DFT results

| Formula | Case | Theory | Remark | Result |
|---|---|---|---|---|
| otherwise unpassivated Si(001)-(2×1) | reaction SiH2* → Si* + H2(g) (elimination from an adsorbed fragment; the group's H leaves with one of its own H atoms) bridging neighbouring atoms of two dimers in one row (Si and Si), surface supercell of 2.36 nm² | RPBE//r2SCAN+rVV10 | not checked against measurements; the reference surface relaxed to a lower form | energy barrier 1.85 eV; reverse reaction barrier relative to the adsorbed product state 0.83 eV |
| otherwise H-terminated Si(001)-(2×1) | reaction SnH4(g) → SnH3* + H* (dissociative adsorption; SnH3 goes to the Ge atom and H to the Si atom) at the two atoms of one dimer (bare Si and bare Ge), surface supercell of 2.36 nm² | ωB97M-V//r2SCAN+rVV10 with a CCSD(T) cluster correction | r2SCAN+rVV10 missed its lab check on barriers | E_a (relative to the adsorbed state) 0.13 eV; apparent barrier referenced to separated reactants -0.55 eV; reverse reaction barrier 2.08 eV; E_a,overall (largest energy increase from any state to a later one) 0.13 eV |
| β-Si3N4(0001) surface with 6.0 NH2 and 6.0 NH groups per nm² | etch step (*N)2(*NH)Si(NH2) + HF(g) + NH3(g) → (*N)(*NH)SiF(NH2) + *NH + NH3(g) (HF breaking the Si-N back bond (to *N), with NH3 as the proton's relay), cell area 1.50 nm² | ωB97M-V//r2SCAN+rVV10 with a CCSD(T) cluster correction | r2SCAN+rVV10 missed its lab check on barriers | activation energy E_a, referenced to the adsorbed state 1.78 eV; energy of the TS referenced to the separated reactants 0.76 eV |
| TMS-functionalized amorphous SiO2 with 2.1 O-TMS groups/nm² and 2.1 OH groups/nm² | etch step (*O)3Si(OH) + HCl(g) → (*O)2SiCl(OH) + *OH (HCl breaking the Si-O back bond), four-coordinate Si site, Si-O = 1.61/1.61/1.62/1.65 Å in the initial state, 1.65 Å bond dissociates, 1.45 nm² periodic cell | HSE06-D3(BJ)//r2SCAN+rVV10 with a CCSD(T) cluster correction | r2SCAN+rVV10 missed its lab check on barriers; one patch of a glass that a learned potential made; one site of one small amorphous model; the reference surface relaxed to a lower form | forward barrier from the adsorbed state 2.25 eV; ΔE‡ measured from the separated reactants 1.94 eV; activation energy of the reverse reaction 0.30 eV; overall activation barrier ΔE‡ (largest uphill difference between any state and a subsequent one) 2.25 eV |
| amorphous HfO2 (6.7 F nm⁻²) | ligand transfer F* + SiHCl(CH3)2 → Cl* + SiHF(CH3)2, which hands Cl to a top Hf atom (originally bonded to 5 F and 1 O), cell area 1.19 nm² | r2SCAN+rVV10 | this method missed its lab check on barriers; a higher saddle may lie on the way; one patch of a glass that a learned potential made; the barrier may be largely the molecule's release from another site; the surface is metastable, as it has a lower form | activation energy E_a, referenced to the adsorbed state 1.04 eV; energy of the TS referenced to the separated reactants 0.02 eV; activation energy of the reverse reaction, measured from the adsorbed products 0.77 eV; maximum energy climb along the path through desorption, from any state to a later one 1.04 eV |